formula, system, functional, remark, change in E_ads with respect to the pristine surface (positive = less strongly bound) [eV]
NH₃ adsorbed on Mo(110) in the presence of 1.7 preadsorbed ethylbenzene molecules per nm², "1.75 nm² cell, PhEt: ethylbenzene", r2SCAN+rVV10//rev-vdW-DF2, the same calculation in rev-vdW-DF2 missed its lab check on clean surfaces; the search may have missed a lower arrangement of the layer; the clean surface's cell may differ in width, 0.29
NH3 adsorbed on Ru(0001) precovered with 1.9 chd per nm², "1.59 nm² cell, chd: 1,3-cyclohexadiene", RPBE//rev-vdW-DF2, the same calculation in rev-vdW-DF2 missed its lab check on clean surfaces; the clean surface's cell may differ in width, 0.38
Cu(acac) adsorbed on Al-terminated θ-CuAl2(001) precovered with 10.9 O per nm², "1.83 nm² cell, acac: acetylacetonate", RPBE//rev-vdW-DF2, "the same calculation in rev-vdW-DF2 missed its lab check on clean surfaces; the surface itself rearranges; a bond is so stretched that an adsorbate may be little more than its pieces; the layer rearranges into a higher form than its reference, and a lower one may exist; an adsorbed state may be short-lived; the layer has a lower arrangement that the search missed; the clean surface's cell may differ in width", 0.85
H(ads) on NiSi(111) with mixed Ni–Si termination and 13.0 Si(ads) per nm² already present, 1.54 nm² cell, RPBE//rev-vdW-DF2, the same calculation in rev-vdW-DF2 missed its lab check on clean surfaces; the search may have missed a lower arrangement of the layer; the clean surface's cell may differ in width, 0.06
"MoO₂Cl₂ adsorbed on the Cl-precovered (8.1 nm⁻²), Si-terminated (112) surface of tetragonal MoSi₂", 1.24 nm² cell, rev-vdW-DF2, "this method missed its lab check on clean surfaces; the surface itself rearranges; the layer rearranges into a higher form than its reference, and a lower one may exist; it may split as it lands; an adsorbed state may be short-lived; the layer has a lower arrangement that the search missed; may include a further rebuilding of the surface", 1.91
HCOOH adsorbed on Rh(211) precovered with 1.7 hfac per nm², "1.78 nm² cell, hfac: hexafluoroacetylacetonate", r2SCAN+rVV10//rev-vdW-DF2, the same calculation in rev-vdW-DF2 missed its lab check on clean surfaces; the search may have missed a lower arrangement of the layer; the slab's lower magnetic state isn't used; the clean surface's cell may differ in width, -0.18
CH3CH2I adsorbed on Ir(111) precovered with 1.9 hfac per nm², "1.61 nm² cell, hfac: hexafluoroacetylacetonate", r2SCAN+rVV10//rev-vdW-DF2, the same calculation in rev-vdW-DF2 missed its lab check on clean surfaces; the clean surface's cell may differ in width, -0.18
"TiBr₄ on Si-precovered (8.8 nm⁻²), Si-terminated C54-TiSi₂(111)", 1.36 nm² cell, r2SCAN+rVV10//rev-vdW-DF2, the same calculation in rev-vdW-DF2 missed its lab check on clean surfaces; an adsorbed state may be short-lived, 0.29